| Formula | Space group | Case | Functional | Remark | Result |
|---|---|---|---|---|---|
| Ir(111) surface with a 1/4 ML (2×2) oxygen overlayer in fcc hollow sites | - | surface Ir atom (bonded to 9 Ir, and to O of the adsorbate; 1.2 Å below the adsorbate-free surface's top heavy atom) beside intact adsorbed H2O2, 0.98 nm⁻² coverage | r2SCAN ΔSCF on r2SCAN+rVV10 geometries | at best metastable, as a reacted form is lower | Ir 4f7/2 core-level binding energy (CLBE, Fermi-level reference, aligned to one measured peak) 60.47 eV; EB(Ir 4f7/2) − EB(substrate Ir 4f7/2) -0.34 eV; Ir 4f7/2 XPS shift due to initial-state effects, measured from the substrate's own peak -0.36 eV; Ir 4f7/2 XPS shift due to final-state effects, measured from the substrate's own peak 0.02 eV |
| threefold-coordinated Si atom (O_3≡Si•) near the interface of SiO2 on polar 4H-SiC faces | - | 4.6 Å into the amorphous SiO2 from interface 1, the Si face, (0001), of 4H-SiC against SiO2, total charge 0, reaction: Si-H + HCl → Si-Cl + H2 | DFT-HSE06 | one path at one site in one model; an end point may not be fully relaxed; the products have a lower arrangement; not checked against measurements | activation energy of the reverse reaction 2.28 eV; reaction energy ΔEr (EFS − EIS) -0.66 eV |
| gas-phase ion-pair dissociation e⁻ + AsH(OH) → As(OH)⁺ + H⁻ + e⁻ | - | - | CCSD(T)//ωB97X-D3(BJ) | not checked against measurements | thermodynamic threshold energy at 0 K 10.49 eV |
| fluorinated α-Al2O3(0001) (15.3 bridging F/nm²) after adsorption of 1.5 HF/nm² | - | A = 1.37 nm² per surface cell | r2SCAN+rVV10 | a rebuilt layer, which a real surface needn't reach | mean net atomic charge (Bader) of added H with 1 O neighbors 0.65 e; mean H-O bond length for added H bonded to 1 O 0.966 Å |
| thermal ALD of Al3Ti on Al-terminated Al3Ti(110) from TiI4, then Al(C2H5)3 | - | doses: 10 Pa for 2 s then 100 Pa for 10 s, with 5 s purges | a mean-field microkinetic model on r2SCAN+rVV10//rev-vdW-DF2 (worse than guessing on published processes) | this model missed its lab check; saturation is unsure, as dense layers rebuild the surface; etching, with solid C favoured; that may be false, as this functional puts deposition too far uphill; the amount may depend on the film's assumed reach; the co-reactant alone keeps depositing its own metal | net Al atom uptake per ALD cycle at 400 °C -8.3 atoms/nm²; net Ti atom uptake per ALD cycle at 400 °C -2.8 atoms/nm² |
| CoCp2 adsorbed on TiN(111), with a full layer of O in the places of the next N, and H on one O in three | - | intact molecule, surface coverage 1.08 nm^-2 | r2SCAN+rVV10 | an idealized termination | deformation energy of the surface 0.01 eV; deformation energy of the adsorbate 0.02 eV; adsorbate-surface interaction energy relative to the deformed fragments -0.93 eV; change in nonlocal dispersion energy on adsorption -0.50 eV |
| pristine Ru(0001) | - | F atom (bonded to C, and to Ru of the surface; F-C 1.48 Å, F-surface Ru 2.24 Å) of intact adsorbed hexafluorobutadiene, 0.99 nm⁻² coverage | PBEsol ΔSCF on r2SCAN+rVV10 geometries | its lab check passed, but had no case like this | F 1s core-level binding energy (CLBE, Fermi-level reference, aligned to one measured peak) 685.23 eV |
| Cl-adsorbed Cu(100) (θ = 7.9 Cl/nm², initially adsorbate-free surface) | - | reaction 1/2 Cl2(g) → Cl(surface), A = 1.01 nm² per surface cell | RPBE//r2SCAN+rVV10 | r2SCAN+rVV10 missed its lab check | avg. reaction energy, zero to current coverage -1.54 eV; mean reaction energy between 3.9 nm⁻² and this coverage -1.42 eV |
| an isolated pair of neutral Ba and Re atoms | - | lowest electronic state found, head-on collision, by centre-of-mass energy | scalar-relativistic r2SCAN | not checked against measurements | r_min(E = 300 eV) 1.014 Å; r_min(E = 1000 eV) 0.762 Å; r_min(E = 3000 eV) 0.562 Å |
| isolated neutral Cl–La atom pair | - | state: lowest found, energy reference: free atoms | scalar-relativistic LDA | not checked against measurements | energy relative to the separated atoms at R = 0.6 Å 933.5 eV; energy relative to the separated atoms at R = 0.7 Å 559.9 eV; energy relative to the separated atoms at R = 0.8 Å 361.4 eV; energy relative to the separated atoms at R = 0.9 Å 240.5 eV; energy relative to the separated atoms at R = 1 Å 163.1 eV; energy relative to the separated atoms at R = 1.1 Å 110.1 eV |
| an isolated pair of neutral P and Co atoms | - | lowest electronic state found, classical scattering by the repulsive part of the potential, by centre-of-mass energy | scalar-relativistic r2SCAN | not checked against measurements | momentum-transfer cross section at 100 eV 2.82 Å²; momentum-transfer cross section at 300 eV 1.74 Å²; momentum-transfer cross section at 1000 eV 0.882 Å²; momentum-transfer cross section at 3000 eV 0.410 Å² |
| gas-phase reaction ReO3(OiPr) → ReO3H + Me2CO | - | - | PBE0-D3(BJ) | - | absolute wavenumber of the transition state's imaginary normal mode 435 cm^-1; dTS(C-H), breaking bond 1.638 Å; dTS(Re-O), breaking bond 2.135 Å; forming Re-H bond length in the transition state 1.770 Å |
| RhI + O channel of gas-phase RhOI dissociation | - | - | ωB97M-V//ωB97X-D3(BJ) | not checked against measurements; unsure, as CCSD(T) disagrees | BDE at 0 K 3.42 eV |
| gaseous Mn(O2CH) | - | name: (formato)manganese | PBE0-D3(BJ)//ωB97X-D3(BJ) | the quintet is spin-contaminated, so the true gap may differ much | quintet electronic energy relative to the septet 0.74 eV |
| amorphous In-Ga-Zn oxide (In:Ga:Zn = 1:1:4) | - | Zn atom (bonded to 4 O at 1.90 to 2.06 Å) (the higher in coupling of 2 such), defect-free, quenched sample 2 | r2SCAN with semicore states | such values missed their lab check; a learned potential made the glass | electric quadrupole interaction constant C_Q(⁶⁷Zn) 19.9 MHz |
| SnO2 (P42/mnm) doped on the Sn site at an atomic ratio Hf/(Hf + Sn) = 3.12% (8.6×10²⁰ cm⁻³) | - | neutral dopants in a periodic supercell, undoped r2SCAN lattice parameters, without SOC | DFT-r2SCAN | not checked against measurements | number of free carriers per dopant atom in the host bands 0.00 |
| Co (cobalt) | Fm-3m | interstitial nitrogen atom, ferromagnetic, energetically preferred site, N with 6 Co neighbors | RPBE | - | partial charge on nitrogen from Bader analysis -1.12 e; QTAIM atomic basin volume of N 7.4 Å^3; μ(N) 0.06 μ_B; net magnetic moment change vs. the perfect lattice -3.3 μ_B |
| Mo (molybdenum) | Im-3m | monovacancy | RPBE + defect scattering theory | - | Δρ0/c in the dilute limit 5.63 μΩ cm per at.% |
| Σ65 (810)[001] symmetric tilt grain boundary in fcc Rh | - | - | r2SCAN + Landauer transport | this method missed its lab check | Sharvin-corrected specific resistance 0.231 fΩ m²; average probability of electron reflection 35.5 %; Landauer conductance divided by cross-sectional area 1.532 ×10¹⁵ S/m² |
| the reaction iPr-amd* → CH3CH(CH2)NC(CH3)NCH(CH3)CH3* + H* on Al/Co-terminated CoAl(110) | - | iPr-amd: N,N'-diisopropylacetamidinate | rev-vdW-DF2 | this method missed its lab check; the program warned about an electronic state | forward activation barrier from the adsorbed reactant 0.37 eV |
| hydrogen interstitial impurity at the Σ3 (111)[1-10] symmetric tilt grain boundary of CsCl-type RhAl | - | solute coverage of one atom per 0.61 nm² | RPBE | not checked against measurements | energy of the solute at its most stable segregation site minus that at an interstitial site in bulk RhAl -0.85 eV |
| gas-phase reaction ZnBr → Zn + Br | - | - | a collision-limit estimate on ωB97M-V//PBE0-D3(BJ) | not checked against measurements | log10 of an upper bound on the high-pressure rate constant in s⁻¹ at 200 °C -2.8; log10 of an upper bound on the high-pressure rate constant in s⁻¹ at 300 °C 0.1; log10 of an upper bound on the high-pressure rate constant in s⁻¹ at 400 °C 2.2 |
| amorphous Ta2O5 surface with an OH density of 4.7 nm⁻² | - | reaction [C4H9S]* + HfCl4 → Cl* + [C4H9S]HfCl3* at a full inhibitor layer of butanethiol (bound by BuSH + OH* → C4H9S* + H2O; 3.1 per nm²), less one molecule per cell,, 1.27 nm² supercell, gas pressure 10 Pa | transition-state theory on HSE06-D3(BJ)//r2SCAN+rVV10 | not checked against measurements; an unconfirmed saddle; one patch of a glass that a learned potential made; the slab has a lower form; with estimated vibrations | common logarithm of the forward reaction rate coefficient (per second, from the adsorbed state) at 250 °C 4.5 |
| ZnInGaO4 (indium gallium zinc oxide) | R3m | tungsten-for-gallium substitution, ordered structure, +3 charge state | DFT-HSE06 | its small supercell probably lowers the symmetry | on-site IFC of W (softest axis) 41.7 eV/Å²; on-site IFC of W (intermediate axis) 59.1 eV/Å²; on-site force constant of W along the stiffest direction 59.1 eV/Å² |